DFT results

According to SCAN+rVV10, HgCu2GeSe3Te in Cm, monoclinic (+3.6% uniaxial strain parallel to [010]) has a density of states N(E) averaged over approximately EF ± 0.2 eV of 0.083 states/eV per atom.
At the HSE06 hybrid DFT level, La4CoAg2 in C2/m (at 8 GPa) shows a density of states N(E) averaged over approximately EF ± 0.2 eV of 0.659 states/eV per atom.
According to r2SCAN meta-GGA, ZnHg2SSe2 in P3m1 (at 3 GPa) has a density of states N(E) averaged over approximately EF ± 0.2 eV of 0.398 states/eV per atom.
According to HSE06 hybrid DFT, Al4Ir5Hf in P4/mmm, tetragonal (+1.5% uniaxial strain parallel to [001]) has a density of states N(E) averaged over approximately EF ± 0.2 eV of 0.120 states/eV per atom.
At the DFT-LDA level, Al2CoNi2MnTi2 in P-4m2, tetragonal (cell parameters taken from Ti2MnRh2CoAl2) shows a density of states N(E) averaged over approximately EF ± 0.2 eV of 0.686 states/eV per atom.
At the AM05 level, La4AgAuSi4 in Cm shows a density of states N(E) averaged over approximately EF ± 0.2 eV of 0.627 states/eV per atom.
At the HSE06 hybrid DFT level, Pd4AuAgSn4 in Pm shows a density of states N(E) averaged over approximately EF ± 0.2 eV of 0.267 states/eV per atom.
According to DFT (PBEsol), Au2Ta in Cmmm, orthorhombic has a density of states N(E) averaged over approximately EF ± 0.2 eV of 0.998 states/eV per atom.
At the r2SCAN meta-GGA level, VSSe in P63mc, hexagonal (remark: not the ground state; doubtful) shows a density of states N(E) averaged over approximately EF ± 0.2 eV of 0.813 states/eV per atom.
According to r2SCAN meta-GGA, Ti2Co3Ga in R-3m has a density of states N(E) averaged over approximately EF ± 0.2 eV of 0.909 states/eV per atom.
According to r2SCAN meta-GGA, Y2AgZn4Ga3 in P-4m2 has a density of states N(E) averaged over approximately EF ± 0.2 eV of 0.309 states/eV per atom, a VRH shear modulus G of 45.66 GPa, a VRH Young's modulus of 116.8 GPa, an elastic constant C11 of 148.4 GPa, an elastic constant C12 of 45.75 GPa and an elastic constant C13 of 65.43 GPa.
According to BEEF-vdW, TaTi2Se6 in C2/m (-3.6% biaxial strain in the (001) plane, other dimensions held) has a density of states N(E) averaged over approximately EF ± 0.2 eV of 0.443 states/eV per atom, an E_strain of 15.75 meV atom⁻¹ and an average in-plane stress (σxx + σyy)/2 (tensile > 0) of -2.928 GPa.